DFT results

ZrBr (space group R-3m) by r2SCAN+rVV10 → real part of the dielectric function at 633 nm 10, ε″(633 nm) 6.2
RuIr (space group Pmma) by r2SCAN → real part of the dielectric function at 633 nm 3.4, ε″(633 nm) 38